First-principles data

## reaction Ir(CH2CHCHCH2)Cp(g) + 31/10 N2H4(g) → Ir(s) + 31/5 HCN(g) + 3 H2(g) + 14/5 CH4(g)
optB88-vdW//rev-vdW-DF2 results
remark: this method missed its lab check, putting depositions too far uphill
reaction energy (electronic): 1.96 eV
ΔG_rxn (200 °C, each gas at 1 bar): -4.92 eV
ΔG_rxn (300 °C, each gas at 1 bar): -6.09 eV
ΔG_rxn (400 °C, each gas at 1 bar): -7.26 eV

## the reaction 1/2 [ScCl3]2(g) + 12 Al(CH3)2Cl(g) → Al3Sc(s) + 6 Al(CH3)Cl2(g) + 3 AlCl(g) + 18 CH3(g)
rev-vdW-DF2 results
remark: this method missed its lab check, putting depositions too far uphill
reaction energy (electronic): 37.91 eV
ΔG_rxn (200 °C, each gas at 1 bar): 27.32 eV
ΔG_rxn (300 °C, each gas at 1 bar): 25.47 eV
ΔG_rxn (400 °C, each gas at 1 bar): 23.63 eV

## gas–solid reaction WO2Cl2(g) + 3 SiH4(g) -> W(s) + SiCl2(g) + 2 SiO(g) + 6 H2(g)
r2SCAN+rVV10//rev-vdW-DF2 results
remark: this method missed its lab check, putting depositions too far uphill
reaction energy (electronic): 4.15 eV
ΔG_rxn (200 °C, each gas at 1 bar): 0.89 eV
ΔG_rxn (300 °C, each gas at 1 bar): 0.27 eV
ΔG_rxn (400 °C, each gas at 1 bar): -0.36 eV

## gas-to-solid reaction forming one ZrSi2(s) from ZrCl4(g) and 4 SiH3N(CH3)2(g), with 4 CH3NCH2(g), 2 SiCl2(g) and 8 H2(g) as by-products
RPBE//rev-vdW-DF2 results
remark: this method missed its lab check, putting depositions too far uphill
reaction energy (electronic): 8.19 eV
ΔG_rxn (200 °C, each gas at 1 bar): 1.77 eV
ΔG_rxn (300 °C, each gas at 1 bar): 0.65 eV
ΔG_rxn (400 °C, each gas at 1 bar): -0.49 eV

## reaction MoCp2Cl2(g) + 2 AlH3(N(CH3)3)(g) → Mo(s) + 2 AlCl(g) + 2 N(CH3)3(g) + 5/2 CH2CHCCH(g) + 3 H2(g)
r2SCAN+rVV10//rev-vdW-DF2 results
remark: this method missed its lab check, putting depositions too far uphill
reaction energy (electronic): 8.51 eV
ΔG_rxn (200 °C, each gas at 1 bar): 3.05 eV
ΔG_rxn (300 °C, each gas at 1 bar): 2.01 eV
ΔG_rxn (400 °C, each gas at 1 bar): 0.97 eV

## reaction Cu(hfac)2(g) + 4 O2(g) + 2 NH3(g) → Cu(s) + Hhfac(g) + 5 CO2(g) + N2(g) + 6 HF(g), Hhfac: hexafluoroacetylacetone (enol), hfac: hexafluoroacetylacetonate
rev-vdW-DF2 results
remark: this method missed its lab check, putting depositions too far uphill
reaction energy (electronic): -18.60 eV
ΔG_rxn (200 °C, each gas at 1 bar): -23.03 eV
ΔG_rxn (300 °C, each gas at 1 bar): -23.89 eV
ΔG_rxn (400 °C, each gas at 1 bar): -24.76 eV

## reaction CoCp(CO)2(g) + 9/2 chd(g) → Co(s) + 9/2 C6H6(g) + 5/2 C2H4(g) + 2 CO(g) + 2 H2(g), chd: 1,3-cyclohexadiene
RPBE//rev-vdW-DF2 results
remark: this method missed its lab check, putting depositions too far uphill
reaction energy (electronic): -0.13 eV
ΔG_rxn (200 °C, each gas at 1 bar): -4.30 eV
ΔG_rxn (300 °C, each gas at 1 bar): -5.03 eV
ΔG_rxn (400 °C, each gas at 1 bar): -5.77 eV

## reaction 5 MoO2Cl2(g) + 11/2 SiH3CH3(g) → Mo5Si3(s) + 5/2 SiCl4(g) + 11/2 CO(g) + 33/2 H2(g) + 9/4 O2(g)
optB88-vdW//rev-vdW-DF2 results
remark: this method missed its lab check, putting depositions too far uphill
reaction energy (electronic): 16.94 eV
ΔG_rxn (200 °C, each gas at 1 bar): 6.25 eV
ΔG_rxn (300 °C, each gas at 1 bar): 4.44 eV
ΔG_rxn (400 °C, each gas at 1 bar): 2.59 eV